HSE06-D3(BJ)//r2SCAN+rVV10 run on a-Si3N4 with 4.3 NH2/nm² and 4.3 NH/nm², reaction N-H* + MoCl5 → N-MoCl4* + HCl at a full inhibitor layer of benzotriazole (bound by benzotriazole + NH2* → C6H4N3* + NH3; 3.4 per nm²), less one molecule per cell,, slab cell with a surface area of 1.16 nm² (remark: not checked against measurements; its edge-sharing tetrahedra may be unusually reactive; one patch of a glass that a learned potential made; the slab has a lower form) finished: reaction energy from the separated reactants to the separated products = -0.42 eV
DFT-HSE06 run on Al2O3 on SiO2 (both amorphous), O atom (bonded to 1 Si at 1.60 Å and 1 Al at 1.73 Å with an angle of 109°; 4.7 Å from the defect's centre; 0.5 Å into the amorphous Al2O3 from the interface) at an O vacancy (charge 0; 1.7 Å into the amorphous SiO2 from the interface) in a stack (remark: one small model of the interface) finished: IAO partial charge on O in the ground state = -0.93 e
HSE06 on r2SCAN geometries run on a-InGaZnO4 (cooling rate 3 K/ps), In atom (with a share of the trapped electrons; neighbours O at 2.21, 2.25, 2.28, 2.28 and 2.35 Å; nearest metal Ga at 2.81 Å; 1.78 Å from the defect) at an O vacancy (charge 0; the missing O was bonded to 2 In and 1 Ga; nearest metals Ga at 1.6 Å, In at 1.8 Å, In at 2.4 Å, Ga at 3.3 Å and Zn at 3.4 Å) (remark: such values missed their lab check, which had only other elements; a learned potential made the glass; the sign means little, as η is near 1) finished: ¹¹⁵In C_Q = 154 MHz, η_Q = 0.97
HSE06 (partly with r2SCAN force constants) + Boltzmann transport (3- and 4-phonon and isotope scattering) run on monoclinic HfO2 in P21/c, axes a < b < c (remark: not checked against measurements; the host's anharmonic force constants fit less well than usual) finished: lattice thermal conductivity along the a axis at 300 K = 13.4 W/(m·K), lattice thermal conductivity along the b axis at 300 K = 14.3 W/(m·K), lattice thermal conductivity κ_L along c* at 300 K = 11.4 W/(m·K) [expt.: thermal conductivity 1.14 W/(m K) (monoclinic)]